Simulation summary

a Na$_3$FeCO$_7$P(010) slab (space group P2$_1$/m, monoclinic) (terminated by half a layer of Na, with O beneath) was studied in r2SCAN+U, where its moment within spheres of topmost atoms (Fe) equals 3.33 μB. Antisite germanium on the zirconium sublattice in ZrCaGeO$_5$ (space group P$\bar{1}$, triclinic) (site 1a at 0 0 0) was studied in DD-RSH-CAM, where its transition level above valence band (+2/+1) equals 0.50 eV, its transition level below conduction band (+2/+1) equals 6.83 eV, its transition level above valence band (+1/0) equals 2.39 eV and its transition level below conduction band (+1/0) equals 4.93 eV. a ZrHfO$_4$(001) slab (space group I4$_1$/a, tetragonal) (terminated by 2 O, with HfZr beneath, from the bulk band edges) was studied in HSE06, where its ionization energy equals 8.99 eV. Within r2SCAN with HSE06 band edges, N on S's site in FeSbS (space group P21/c) (in the growth that favours it most) (remark: further charges may be stable) is found to have a formation energy with Fermi level in mid gap of 2.55 eV. The (100) surface of La2GeS (space group I41/amd) (ending in La2GeS over La2GeS) was studied in r2SCAN+rVV10, where its surface energy equals 0.81 J/m². Within HSE06, Li on Ge's site in Li4GeO4 (space group Cmcm) is found to have a transition level above valence band (-2/-3) of 4.22 eV and a transition level below conduction band (-2/-3) of 1.97 eV. Within r2SCAN with HSE06 band edges, nitrogen substituting for oxygen in LiCl·H$_2$O (space group Cmcm, orthorhombic) (remark: further charges may be stable) is found to have a zero phonon line (electron capture at charge 0) of 3.61 eV, a relaxation energy (electron capture at charge 0) of 1.26 eV, a mean phonon energy (electron capture at charge 0) of 80 meV, a lower bound on the Huang Rhys factor (electron capture at charge 0) of 15.8, a classical barrier to nonradiative capture (electron capture at charge 0) of 1.09 eV and an emission peak if radiative (electron capture at charge 0) of 2.35 eV. Within r2SCAN with HSE06 band edges, oxygen substituting for nitrogen in VZn$_2$N$_3$ (space group Cmc2$_1$, orthorhombic) (site 8b at 0.15 0.18 0.39, in equilibrium with the phases into which the crystal would decompose) (remark: further charges may be stable) is found to have a formation energy with Fermi level at valence band top (charge +1) of -1.55 eV and a formation energy with Fermi level at valence band top (charge 0) of 0.64 eV. An oxygen vacancy defect in TlCdN$_3$O$_6$ (space group R3, rhombohedral) (site 9b at 0.11 0.38 0.43, in equilibrium with the phases into which the crystal would decompose) was studied in r2SCAN with HSE06 band edges, where its formation energy with Fermi level in mid gap equals 1.96 eV. Within r2SCAN with HSE06 band edges, germanium substituting for antimony in Ga$_3$Sr$_3$SbSi$_2$O$_{14}$ (space group P321, trigonal) (remark: further charges may be stable) is found to have an emission width at 300 K (electron capture at charge 0) of 0.78 eV. Within r2SCAN with HSE06 band edges, antisite gallium on the germanium sublattice in alpha-Ga$_4$GeO$_8$ (remark: further charges may be stable) is found to have an emission width at 300 K (electron capture at charge 0) of 0.67 eV. Within r²SCAN, a Ba$_2$CaB$_2$O$_6$(11$\bar{2}$) slab (space group C2/m, monoclinic) (O-terminated, with O and Ba beneath) is found to have a surface energy of 0.58 J/m². Within r²SCAN, a CuLaOS(100) slab (space group P4/nmm, tetragonal) (CuLaOS-terminated, with CuLaOS beneath) is found to have an empty surface states below conduction bottom of 0.24 eV and a tensile surface stress averaged over directions of -0.2 N/m. Hole self-trapping in stannite-type SnZnAg$_2$S$_4$ was studied in r²SCAN (remark: no self-trapped carrier was found), where its trapping energy equals 0.00 eV. O vacancy in MgPd2PtO6 (space group Cmmm) (site 8p at 0.21 0.37 0) was studied in r2SCAN with HSE06 band edges, where its unpaired electrons (charge 0) equals 0.00 and its unpaired electrons (charge -1) equals 1. An indium vacancy defect in InLa$_3$O$_6$ (space group Cmc2$_1$, orthorhombic) was studied in HSE06, where its transition level above valence band (-1/-3) equals 1.80 eV and its transition level below conduction band (-1/-3) equals 2.48 eV.